Simulation summary

## OH-terminated α-cristobalite SiO2(101) (4.9 single silanols/nm²), etch step (*NH)2(*O)SiF + CH3F(g) → (*NH)(*O)SiF2 + *NH(CH3) (CH3F breaking the Si-N back bond; NH in place of two of the site's O neighbours), cell area 1.63 nm²
ωB97M-V//r²SCAN+rVV10 results
remark: r2SCAN+rVV10 missed its lab check on barriers; a lower path may exist
activation barrier (from the adsorbed state): 3.21 eV
transition-state energy (relative to the separated reactants): 2.73 eV
reverse barrier (from an intermediate): 2.88 eV

## Al2SiO5 in the amorphous state, reaction Si-O + HF → Si-F + H-O of one molecule with one Si-O bond, at the bond site of the lowest-energy saddle point identified
r²SCAN on r²SCAN+rVV10 geometries results
remark: barely checked against measurements; a learned potential made the glass; probably about 0.2 eV too low, to judge by coupled cluster on molecules; the search is unsure in glasses with a metal; the molecule may have easier ways to react; the attacked bond doesn't fully break
activation barrier (from the molecule's lowest state beside the bond): 0.10 eV

## Si(100)-(2×1):Cl with one Cl per dimer atom, reaction Cl* + MoO2Cl2 → MoO2Cl3* (bound by one of its O in the place of that Cl), supercell area of 1.18 nm²
rev-vdW-DF2//r²SCAN+rVV10 results
remark: r2SCAN+rVV10 missed its lab check on barriers
activation barrier (from the adsorbed state): 0.51 eV
transition-state energy (relative to the separated reactants): 0.25 eV

## clean Si(001)-(2×1), reaction Si3H8(g) → SiH(SiH3)2* + H* (dissociative adsorption) at the two atoms of one dimer (bare Ge and bare Ge), surface supercell of 2.36 nm²
rev-vdW-DF2//r²SCAN+rVV10 results
remark: r2SCAN+rVV10 missed its lab check on barriers
activation barrier (from the adsorbed state): 0.56 eV
transition-state energy (relative to the separated reactants): -0.20 eV
reverse barrier: 1.67 eV
overall barrier (largest rise from any state to a later one): 0.56 eV

## amorphous HfO2 with 6.7×10¹⁴ OH/cm², reaction C3H9OSi* + H* → C3H10OSi at a full inhibitor layer of hexamethyldisilazane (bound by SiMe3(NHSiMe3) + H* → SiC3H9* + SiC3H11N; 2.5 per nm²), supercell area of 1.19 nm²
rev-vdW-DF2//r²SCAN+rVV10 results
remark: r2SCAN+rVV10 missed its lab check on layers' densities and losses; one patch of a glass that a learned potential made
activation barrier: 0.73 eV
reaction energy (to the adsorbed products): 0.72 eV
reaction energy (to the separated products): 2.01 eV
desorption energy of the gaseous product: 1.30 eV

## a-Si3N4 slab terminated by NH2 (4.3 nm⁻²) and NH (4.3 nm⁻²), reaction W(CO)6 → WC6O6* (in which the surface's Si-N bond parts), supercell area of 1.16 nm²
rev-vdW-DF2//r²SCAN+rVV10 results
remark: r2SCAN+rVV10 missed its lab check on barriers; its edge-sharing tetrahedra may be unusually reactive; one patch of a glass that a learned potential made; the slab has a lower form
activation barrier (from the adsorbed state): 1.11 eV
transition-state energy (relative to the separated reactants): 0.64 eV

## clean Si(001)-(2×1) with one subsurface C atom just below the reaction site, reaction GeH4(g) → GeH3* + H* (dissociative adsorption) at the two atoms of one dimer (bare Si and bare Si), surface supercell of 2.36 nm²
HSE06-D3(BJ)//r²SCAN+rVV10 results
remark: r2SCAN+rVV10 missed its lab check on barriers; a barrierless path may exist
activation barrier (from the adsorbed state): 0.24 eV
transition-state energy (relative to the separated reactants): -0.30 eV
reverse barrier: 2.39 eV
overall barrier (largest rise from any state to a later one): 0.24 eV

## clean TiN(100) surface, reaction AlMe3 → C3H8Al* + H* (by C-H scission, on the surface's metal atoms; AlMe3 = trimethylaluminium), supercell area of 1.16 nm²
RPBE//r²SCAN+rVV10 results
remark: r2SCAN+rVV10 missed its lab check on barriers
activation barrier (from the adsorbed state): 2.02 eV
transition-state energy (relative to the separated reactants): 1.52 eV

## clean Si(001)-(2×1), reaction SiH3CH3(g) → SiH2CH3* + H* (dissociative adsorption; SiH2CH3 goes to the Sn atom and H to the Si atom) at the two atoms of one dimer (bare Si and bare Sn), surface supercell of 2.36 nm²
rev-vdW-DF2//r²SCAN+rVV10 results
remark: r2SCAN+rVV10 missed its lab check on barriers; the saddle covers only part of the step
activation barrier (from the adsorbed state): 0.28 eV
transition-state energy (relative to the separated reactants): -0.28 eV

## clean Mo(110), reaction MoCl5 → MoCl4* + Cl* at a full inhibitor layer of imidazole (bound by imidazole → C3H3N2* + ½ H2; 5.9 per nm²), supercell area of 1.54 nm²
optB88-vdW//r²SCAN+rVV10 results
remark: not checked against measurements; the adsorbed precursor is ionized, so this holds only at about one per cell
activation barrier (from the adsorbed state): 1.96 eV

## amorphous Al2O3 with 7.2 OH per nm², reaction C2H5O* + H2O → EtOH + OH* at a full inhibitor layer of ethanol (bound by EtOH + OH* → C2H5O* + H2O; 5.4 per nm²), 1.11 nm² cell
ωB97M-V//r²SCAN+rVV10 results
remark: r2SCAN+rVV10 missed its lab check on layers' densities and losses; one patch of a glass that a learned potential made; the reference surface relaxed to a lower form; the slab has a lower form
activation barrier (from the adsorbed state): 0.91 eV
transition-state energy (relative to the separated reactants): 0.07 eV
reaction energy (from the separated reactants to the adsorbed products): -0.19 eV
reaction energy (from the separated reactants to the separated products): 0.21 eV
desorption energy of the gaseous product: 0.40 eV

## Ti(0001) with 0.8 F per nm² on its terrace, etch step *TiF + *F → TiF2(g) (the Ti is an adatom, and takes F from the terrace), 1.19 nm² cell
rev-vdW-DF2//r²SCAN+rVV10 results
remark: not checked against measurements; a higher saddle may lie on the way; its electronic state is in doubt; r2SCAN+rVV10's magnetism here may be an artefact
activation barrier: 0.67 eV
reverse barrier (from the adsorbed products): 0.13 eV

## NiAl(110) with 4.3 chlorine atoms per square nanometre on the terrace, etch step *AlCl + *Cl → AlCl2(g) (the Al is an adatom, and takes Cl from the terrace), cell area 0.92 nm²
rev-vdW-DF2//r²SCAN+rVV10 results
remark: not checked against measurements; a higher saddle may lie on the way
activation barrier: 0.04 eV
reverse barrier (from the adsorbed products): 0.51 eV

## clean Cu(111), reaction Mo(NtBu)2(NMe2)2 → C12H29MoN4* + H* (by C-H scission; Mo(NtBu)2(NMe2)2 = bis(tert-butylimido)bis(dimethylamido)molybdenum), supercell area of 1.48 nm²
optB88-vdW//r²SCAN+rVV10 results
remark: r2SCAN+rVV10 missed its lab check on barriers
activation barrier (from the adsorbed state): 1.10 eV
transition-state energy (relative to the separated reactants): -0.33 eV

## surface-fluorinated β-Ga2O3(010), 11.6 F nm⁻², ligand transfer F* + AlCl3 → Cl* + AlFCl2, which hands Cl to a top Ga atom (originally bonded to 3 F and 2 O), cell area 1.37 nm²
HSE06-D3(BJ)//r²SCAN+rVV10 results
remark: r2SCAN+rVV10 missed its lab check on barriers; a higher saddle may lie on the way; the surface is metastable, as it has a lower form
activation barrier (from the adsorbed state): 0.69 eV
transition-state energy (relative to the separated reactants): -1.79 eV
reverse barrier (from the adsorbed products): 0.80 eV
overall barrier (largest rise from any state to a later one, desorption included): 1.90 eV

## Ru(0001) whose terrace holds 8.9 O atoms per nm², etch step *RuO + *O → RuO2(g) (the Ru is an adatom, and takes O from the terrace), cell area 1.01 nm²
rev-vdW-DF2//r²SCAN+rVV10 results
remark: not checked against measurements
activation barrier: 0.48 eV
reverse barrier (from the adsorbed products): 0.77 eV